First-principles data

Within r²SCAN, Vac_O^× in CuH2O12Se4Sr2 [P-1] (site 2i at 0.13 0.8 0.75, O-rich) is found to have a unrelaxed formation energy of 2.79 eV and a change of net moment of 0.0 μB.
Within r2SCAN with HSE06 band edges, Vac_La in delafossite CuLaO2 [R-3m] (in the growth that favours it most) (remark: further charges may be stable) is found to have a formation energy with Fermi level in mid gap of 2.43 eV.
Sb_S in S3Sb2 [P-1] (site 2i at 0.28 0.43 0.61) was studied in r2SCAN+rVV10 with HSE06 band edges, where its transition level above valence band (+3/+1) equals 0.43 eV, its transition level below conduction band (+3/+1) equals 2.01 eV, its transition level above valence band (+1/0) equals 1.25 eV, its transition level below conduction band (+1/0) equals 1.19 eV, its transition level above valence band (0/-1) equals 1.28 eV and its transition level below conduction band (0/-1) equals 1.16 eV.
Within r²SCAN, the (20-1) Se4V3 surface [C2/m] (Se termination above VSe) is found to have a tensile surface stress averaged over directions of 0.8 N/m.
Within r²SCAN, the (111) AsRuV surface [F-43m] (As termination above Ru and, on the other side, V termination above Ru) is found to have a mean surface energy of 1.96 J/m² and a mean tensile surface stress averaged over directions of -0.3 N/m.
Within r²SCAN, the (10-10) GaPdU surface [P-62m] (a half layer of Ga termination above GaPdU) is found to have a work function of 3.66 eV.
Within r2SCAN+U+rVV10, the (0001) BiI3-type Cl3Fe surface (3 Cl termination above 2 Fe) is found to have a moment within spheres of topmost atoms (Fe) of 4.06 μB.
Within r²SCAN, La_Hf in monoclinic HfO2 is found to have a transition level above valence band (0/-1) of 0.15 eV.
Within r²SCAN, the (10-11) surface of calcite CaCO3 [R-3c] (ending in half a plane of CaO2 over CO) is found to have an outer atoms move out from slab middle (Ca) of -0.39 Å.
Vac_Sr^× in SrZn13 [Fm-3c] (Sr-rich) was studied in r²SCAN, where its formation energy equals 3.25 eV.
Va_Ag^× in Ag2BaCuO8V2 [P-1] (site 2i at 0.29 0.59 0.09, Ag-rich) was studied in r²SCAN, where its unrelaxed formation energy equals 1.23 eV and its change of net moment equals 1 μB.
A random alloy of Cu2Zn0.333Mg0.667SiSe4 [Pmn21] was studied in r²SCAN, where its mixing energy equals 1.2 meV/atom, its interaction parameter equals 0.042 eV per shared site, its density equals 4.87 g/cm³ and its volume above Vegard's law equals 0.0 %.
Cr_In in AsInS4 [I-4] (in the growth that favours it most) was studied in r2SCAN+rVV10 with HSE06 band edges (remark: further charges may be stable), where its formation energy with Fermi level at valence band top (charge +3) equals 0.86 eV, its formation energy with Fermi level at valence band top (charge +2) equals 0.26 eV, its formation energy with Fermi level at valence band top (charge +1) equals 0.32 eV, its formation energy with Fermi level at valence band top (charge 0) equals 1.24 eV, its formation energy with Fermi level at valence band top (charge -1) equals 3.15 eV and its formation energy with Fermi level at valence band top (charge -2) equals 6.17 eV.
H_i in CdS2Zn [P-4m2] (in the growth that favours it most) was studied in r2SCAN with HSE06 band edges, where its formation energy with Fermi level at valence band top (charge +1) equals 0.23 eV and its formation energy with Fermi level at valence band top (charge -1) equals 4.31 eV.
Vac_Pd^× in Al2CaPd4Y [P-6m2] (site 2h at 1/3 2/3 0.19, Pd-rich) was studied in r²SCAN, where its formation energy equals 1.67 eV.
Within r2SCAN with HSE06 band edges, F_Se in PtSeSn [Pca21] (in the growth that favours it most) (remark: further charges may be stable) is found to have a formation energy with Fermi level in mid gap of 1.08 eV.
Within r2SCAN+U, Mo2O6V [P42/mnm] is found to have a site moments (V) of 1.14 μB and a site moments (Mo) of 1.14 μB.
Te_i in AlInTe3 [Cc] was studied in HSE06 (remark: further charges may be stable), where its transition level above valence band (+2/0) equals 0.25 eV, its transition level below conduction band (+2/0) equals 1.36 eV, its transition level above valence band (0/-2) equals 1.58 eV and its transition level below conduction band (0/-2) equals 0.02 eV.
GaSe [P-6m2] was studied in r2SCAN+rVV10, where its layer thickness between outermost nuclei equals 4.75 Å, its layer strain when freed equals 0.0 %, its layer spacing in the crystal equals 8.03 Å and its shortest contact between layers equals 3.94 Å.
Within HSE06, Te_Ge in GeTe4Y4 [C2/m] (remark: further charges may be stable) is found to have a transition level above valence band (+2/+1) of 0.14 eV, a transition level below conduction band (+2/+1) of 0.03 eV, a transition level above valence band (+1/0) of 0.17 eV and a transition level below conduction band (+1/0) of 0.00 eV.
Within r2SCAN+rVV10 with HSE06 band edges, Vac_Se in Ag2Ga2Se3Te [C2] (site 4c at 0.25 0.23 0.29) is found to have a zero phonon line (hole capture at charge -1) of 1.05 eV, a relaxation energy (hole capture at charge -1) of 0.16 eV, a mean phonon energy (hole capture at charge -1) of 18 meV, a lower bound on the Huang Rhys factor (hole capture at charge -1) of 8.8, a classical barrier to nonradiative capture (hole capture at charge -1) of 1.24 eV and an emission peak if radiative (hole capture at charge -1) of 0.89 eV.
Vac_Ca in fluorite CaF2 was studied in HSE06, where its net spin moment (charge -1) equals 1 μB and its net spin moment (charge -2) equals 0 μB.
Si_S in Ag2BeS4Si [I-4] was studied in r2SCAN with HSE06 band edges (remark: further charges may be stable), where its transition level above valence band (-1/-2) equals 2.97 eV and its transition level below conduction band (-1/-2) equals 0.41 eV.
the (10-10) TiP-type HfP surface (P (out of Hf2P) termination above 2 Hf (out of Hf2P) and 2 P) was studied in r²SCAN, where its tensile surface stress averaged over directions equals 0.9 N/m.
Within r2SCAN+rVV10 with HSE06 band edges, Al_As in monoclinic As2Se3 (site 4e at 0.37 0.2 0.76, in the growth that favours it most) (remark: further charges may be stable) is found to have a formation energy with Fermi level at valence band top (charge 0) of 0.79 eV and a formation energy with Fermi level at valence band top (charge -1) of 2.92 eV.
Within r²SCAN, Ag migration by the vacancy mechanism in Ru [P63/mmc] (hcp, on Ru's site, paired with a vacancy of Ru) is found to have a migration barrier (in all three dimensions) of 2.45 eV, a top of the highest hop in which the guest moves of 1.41 eV, an activation energy of diffusion of 4.90 eV, a vacancy formation energy of 2.89 eV and a solute-vacancy binding energy (positive if they attract) of 0.44 eV.
Vac_Mg in Cd4MgTe5 [I-4m2] (in the growth that favours it most) was studied in r2SCAN+rVV10 with HSE06 band edges (remark: further charges may be stable), where its formation energy with Fermi level at valence band top (charge +2) equals 1.80 eV, its formation energy with Fermi level at valence band top (charge 0) equals 2.18 eV, its formation energy with Fermi level at valence band top (charge -1) equals 2.42 eV and its formation energy with Fermi level at valence band top (charge -2) equals 3.16 eV.
the (111) L12-ordered CoPt3 surface (CoPt3 termination above CoPt3) was studied in r²SCAN, where its surface energy equals 1.73 J/m2.
Within RPA+ on r2SCAN's orbitals, Na_i migration in zinc-blende SZn (1+ charge state) (remark: this method missed its lab check) is found to have a migration barrier (in all three dimensions) of 1.03 eV.
the (110) BHf3In surface [Pm-3m] (2 Hf termination above HfInB) was studied in r²SCAN, where its work function equals 3.36 eV.
the (111) Br4K2Pd surface [P4/mmm] (Br termination above K2PdBr2, from the bulk band edges) was studied in HSE06, where its electron affinity equals 4.42 eV.
Within r²SCAN, the (010) PtSn2Sr2 surface [C2/m] (PtSn2Sr2 termination above PtSn2Sr2) is found to have a work function of 3.30 eV.